Boltzmann equation in r²SCAN+U, with Al's mass set to 58.9 gives 3R-CuAlO₂ (temperature: 300, mass of: Al, mass: 58.9) a relative coherence contribution to the lattice thermal conductivity at 300 K (BTE, r2SCAN+U, mass of one element modified) of 0.31 %, a ratio of four-phonon to total scattering for heat-transporting modes at T = 300 K in an r2SCAN+U BTE calculation with the mass of one atomic species altered of 9.9 %, a mean free path Λ_50 at which the normalised cumulative κ_lat reaches 0.5 (r²SCAN+U BTE, one element's mass modified, T = 300 K) of 181.4 nm, a κ_L along a at 300 K (r2SCAN+U BTE, one element's mass changed) of 41.99 W/m·K, a κ_ph along b (300 K, Peierls–Boltzmann equation, r²SCAN+U, mass substitution on one element) of 41.99 W/m·K and a c-axis lattice thermal conductivity at 300 K from the Boltzmann transport equation in r2SCAN+U with the atomic mass of one element modified of 68.75 W/m·K. hybrid DFT (HSE06) predicts that Ge₄S₅ (No. 63) has a calculated direct band gap of 1.84 eV and a bandgap calculated with spin–orbit coupling (SOC) of 1.80 eV. AMSET without the carriers' screening of phonons (r²SCAN's bands fitted to HSE06's, with spin-orbit coupling) gives BeCdSi₂P₄ (No. 82) a fraction of electron scattering due to polar phonons in the pure crystal at 600 K of 89 %, a thermoelectric power factor (PF) anisotropy ratio, best/worst axis, with electron doping optimised for the best axis (AMSET, T = 600 K) of 1.2, a maximum n-type power factor along the best axis at 600 K (AMSET) of 44.7 μW/(cm K²), an electron conductivity σ_n at 600 K (10¹⁹ electrons/cm³, AMSET) of 107 S/cm and an AMSET carrier mobility at an n-type doping level of 10¹⁹ cm⁻³ and T = 600 K of 67 cm²/Vs. r²SCAN+rVV10 gives the lead hafnium selenide Pb₂HfSe₄ (No. 55) a density of 7.75 g/cm³, a decomposition energy (negative if stable) of 46 meV atom⁻¹ and a cohesive energy of 4.38 eV per atom. DFT (r2SCAN) predicts that the aluminum hydride Al₂H (No. 136) has a width of the hyperbolic energy window of 0.00 eV, a chroma C* of 3, a lightness index L* of 93, an a* of -2, a yellowness (b*) of -2 and a lowest principal plasma energy of 9.34 eV. r²SCAN+U gives the tantalum vanadium oxide Ta₂V₄O₉ (No. 158) a density of 7.06 g/cm³. PBEsol against the same mixture relaxed again predicts that NiPd₄In₅ intermetallic (No. 123) (compare: mixture) has a PBEsol energy relative to the mixture of competing phases of 14 meV atom⁻¹. DFT (r2SCAN) predicts that Y3Ni2B2N3 (I4/mmm) has a shear modulus of 117 GPa and a tensile modulus of 291 GPa. r²SCAN+rVV10 gives CuZnGe3P5 (P1) a V/N of 19.2 Å^3/atom. r²SCAN+rVV10 gives delafossite CuInO₂ a shear modulus of 39 GPa and a tensile modulus of 107 GPa. DFT (r2SCAN) predicts that the calcium lanthanum indium oxide Ca₃LaInO₄ (No. 107) has a shear modulus of 58 GPa and a tensile modulus of 144 GPa. r²SCAN+rVV10 gives Cs3RbSiTe4 (P-43n) (no spin) a ΔE_f of -1.03 eV per atom. HSE06+D3 gives ordered Cd₀.₅Zn₀.₅S (No. 122) a ΔE_f of -0.85 eV per atom. r²SCAN+rVV10 gives the calcium lead selenide CaPbSe₂ (No. 141) a ΔE_f of -1.49 eV per atom. HSE06+D3 predicts that the cadmium gallium tin phosphide CdGa₂SnP₄ (No. 121) has a calculated band gap E_g of 1.86 eV. DFT (r2SCAN) predicts that ScZrRu₂ intermetallic (No. 225) has a K_0 of 177 GPa. r²SCAN+U gives the uranium tungsten oxide UWO₆ (No. 1) a V/N of 15.1 Å^3/atom. hybrid DFT (HSE06) predicts that CuAlSi₂P₄ (No. 82) has a ΔE_f of -0.40 eV per atom. r²SCAN+rVV10 predicts that Sb2SiO5 (C2/c) has a ΔE_f of -2.03 eV per atom. DFT (r2SCAN) gives Chevrel-phase MgMo₃Se₄ (No. 2) a shear modulus of 35 GPa and a tensile modulus of 88 GPa. r²SCAN+rVV10 predicts that Ag₂HgSnSe₂S₂ (No. 5) has a net magnetization of 0.00 μ_B/atom. phonons at Γ and the response to a field (r²SCAN+rVV10) predicts that ordered Ga₀.₅Al₀.₅Sb (No. 115) (temperature: 300, bands: hse06, carriers: electrons, doping: 19) has an AMSET input static dielectric constant ε_0 of 13.5 and a polar phonon effective energy ħω_eff of 31 meV. DFT (r2SCAN) gives Mn₃SbTe₂ (No. 8) (remark: the magnetic order is undecided) a largest atomic magnetic moment of 4.35 μB, a μ_0M of 0.00 T, an absolute value of the spin polarization at E_F of 0.00 % and an energy of the lowest non-ferromagnetic order relative to the ferromagnetic state of -4 meV per magnetic atom. DFT (r2SCAN) gives the (10-2) surface of iron aluminum silicide Fe₃Al₂Si₃ (No. 2) (spin-unpolarized) a surface formation energy of 2.10 J/m2.